Simulation summary

| Compound | Space group | System | Functional | Remark | Result |
|---|---|---|---|---|---|
| cubic AlAs (aluminum arsenide) | F4̄3m, no. 216 | Mg_Al substitutional defect at a 30° Shockley partial with As core, Burgers vector 1/6⟨112⟩, line along ⟨110⟩, glide plane (111), core structure: glide set, with its core atoms paired along the line, one defect per 16.1 Å of line | HSE06 on r2SCAN geometries | the same calculation in r2SCAN missed its lab check in Si; includes the potential of a charged line, which depends on the cell | defect–dislocation binding energy for q = -1, positive for attraction 0.57 eV |
| cubic Si (silicon) | Fd3̄m, no. 227 | Re substituting for Si at the 90° Shockley partial, Burgers vector 1/6⟨112⟩, line along ⟨110⟩, glide plane (111), core structure: glide set, with the double-period reconstruction, one defect per 15.4 Å of line | HSE06 on r2SCAN geometries | the same calculation in r2SCAN missed its lab check | segregation energy to the dislocation with EF at VBM + 0.09 eV, sign chosen so that positive means attraction 0.94 eV; segregation energy to the dislocation with EF at VBM + 0.97 eV, sign chosen so that positive means attraction 1.09 eV |
| cubic SiC (silicon carbide) | F4̄3m, no. 216 | Ga_Si substitutional defect at a 30° Shockley partial with C core, Burgers vector 1/6⟨112⟩, line along ⟨110⟩, glide plane (111), core structure: glide set, with its core atoms paired along the line, one defect per 12.3 Å of line | r2SCAN | this method missed its lab check in Si | segregation energy to the dislocation with EF at VBM + 0.49 eV, sign chosen so that positive means attraction 0.55 eV; segregation energy to the dislocation with EF at VBM + 1.72 eV, sign chosen so that positive means attraction 0.45 eV |
| Ge | Fd-3m | interstitial He at the perfect screw dislocation, Burgers vector 1/2⟨110⟩, line along ⟨110⟩, core structure: glide set, reconstructed with a double period, one defect per 16.1 Å of line | HSE06 on r2SCAN geometries | the same calculation in r2SCAN missed its lab check in Si; the clean core has a lower form, which was corrected for; an electronic state is unsure | segregation energy to the dislocation with EF at VBM + 0.17 eV, sign chosen so that positive means attraction 0.50 eV; segregation energy to the dislocation with EF at VBM + 0.42 eV, sign chosen so that positive means attraction 0.50 eV |
| cubic Ta (tantalum metal) | Im3̄m, no. 229 | Sc substituting for Ta at a ⟨100⟩ edge dislocation, b = ⟨100⟩, ξ ∥ ⟨011⟩, (011) glide plane, defect repeated periodically every 9.3 Å along the line | RPBE on PBEsol geometries | the same calculation in r2SCAN missed its lab check | defect–dislocation interaction energy, with attraction counted as positive 1.39 eV |
| cubic ZnS (zinc sulphide) | F4̄3m, no. 216 | copper on the zinc site at the undissociated screw dislocation, Burgers vector 1/2⟨110⟩, line along ⟨110⟩, core structure: shuffle set, in the middle of a six-membered ring, one defect per 15.2 Å of line | HSE06 on r2SCAN geometries | the same calculation in r2SCAN missed its lab check in Si | segregation energy to the dislocation with EF at VBM + 0.13 eV, sign chosen so that positive means attraction 0.53 eV; segregation energy to the dislocation with EF at VBM + 3.19 eV, sign chosen so that positive means attraction 0.20 eV |
| cubic InP (indium(III) phosphide) | F4̄3m, no. 216 | iron on the indium sublattice at the In-core 90° Shockley partial dislocation, Burgers vector 1/6⟨112⟩, line along ⟨110⟩, glide plane (111), core structure: glide set, with the double-period reconstruction, one defect per 16.7 Å of line | dielectric-dependent r2SCAN hybrid on r2SCAN geometries | the same calculation in r2SCAN missed its lab check in Si; includes the potential of a charged line, which depends on the cell | defect–dislocation binding energy (>0 attractive), Fermi level 64% up the band gap, core charge +1, bulk charge -1 0.46 eV |
| cubic W (tungsten) | Im3̄m, no. 229 | Ni substituting for W at a ⟨100⟩ edge dislocation, b = ⟨100⟩, ξ ∥ ⟨011⟩, (011) glide plane, defect repeated periodically every 8.9 Å along the line | r2SCAN on PBEsol geometries | this method missed its lab check | defect–dislocation interaction energy, with attraction counted as positive 2.58 eV |
| GaN | P63mc | O on N's site at the threading edge (a-type) dislocation, Burgers vector 1/3⟨11-20⟩, line along [0001], glide plane (1-100), core structure: 8 ring, one defect per 10.4 Å of line | HSE06 on r2SCAN geometries | the same calculation in r2SCAN missed its lab check in Si; the clean core has a lower form, which was corrected for | segregation energy to the dislocation with EF at VBM + 0.65 eV, sign chosen so that positive means attraction 1.15 eV; segregation energy to the dislocation with EF at VBM + 2.84 eV, sign chosen so that positive means attraction 2.83 eV |
| cubic Mo (molybdenum) | Im3̄m, no. 229 | Au substituting for Mo at a ⟨100⟩ edge dislocation, b = ⟨100⟩, ξ ∥ ⟨011⟩, (011) glide plane, defect repeated periodically every 8.9 Å along the line | RPBE on PBEsol geometries | the same calculation in r2SCAN missed its lab check in other metals | defect–dislocation interaction energy, with attraction counted as positive 1.54 eV |
| GaP | F-43m | Ni on Ga's site at the P core of the Lomer edge dislocation, Burgers vector 1/2⟨110⟩, line along ⟨110⟩, glide plane (001), core structure: 5/7 ring, one defect per 15.4 Å of line | HSE06 on r2SCAN geometries | the same calculation in r2SCAN missed its lab check in Si; may be much too strong, as the cell's other dislocations add to the shear; includes the potential of a charged line, which depends on the cell; the crystal between the cell's cores is strongly sheared | defect–dislocation binding energy for q = -1, positive for attraction 0.87 eV; defect–dislocation binding energy for q = -2, positive for attraction 1.36 eV |
| cubic GaAs (gallium(III) arsenide) | F4̄3m, no. 216 | substitutional Ti on the Ga site at the Ga core of a Lomer dislocation, Burgers vector 1/2⟨110⟩, line along ⟨110⟩, glide plane (001), core structure: 5/7 ring, one defect per 16.0 Å of line | HSE06 on r2SCAN geometries | the same calculation in r2SCAN missed its lab check in Si; may be much too strong, as the cell's other dislocations add to the shear; the crystal between the cell's cores is strongly sheared | defect–dislocation binding energy for q = 0, positive for attraction 0.53 eV; defect–dislocation binding energy for q = +1, positive for attraction 0.72 eV |
| cubic C (carbon) | Fd3̄m, no. 227 | He_i at the Lomer dislocation, Burgers vector 1/2⟨110⟩, line along ⟨110⟩, glide plane (001), core structure: 5/7 ring, one defect per 10.1 Å of line | dielectric-dependent r2SCAN hybrid on r2SCAN geometries | the same calculation in r2SCAN missed its lab check in Si; the crystal between the cell's cores is strongly sheared | defect–dislocation binding energy for q = 0, positive for attraction 3.51 eV |
| hexagonal ZnO (zinc(II) oxide) | P6₃mc, no. 186 | copper on the zinc sublattice at a threading edge dislocation with b = 1/3⟨11-20⟩, Burgers vector 1/3⟨11-20⟩, line along [0001], glide plane (1-100), core structure: 8 ring, one defect per 10.4 Å of line | dielectric-dependent r2SCAN hybrid on r2SCAN geometries | the same calculation in r2SCAN missed its lab check in Si | defect–dislocation binding energy for q = 0, positive for attraction 0.66 eV |
| Ir | Fm-3m | Rh on Ir's site at the 1/2⟨110⟩ edge dislocation, Burgers vector 1/2⟨110⟩, line along ⟨112⟩, glide plane (111), one defect per 9.4 Å of line | RPBE on PBEsol geometries | the same calculation in r2SCAN missed its lab check in other metals | defect–dislocation interaction energy, with attraction counted as positive 0.09 eV |